Computed values

At the r2SCAN level, cubic Ga₄Sb₃As (space group P4̄3m) shows a formation energy per atom of -0.3 eV atom⁻¹.
At the PBEsol level, cubic indium gallium antimonide (In₃GaSb₄) (space group P4̄3m) shows a formation energy per atom of -0.1 eV atom⁻¹.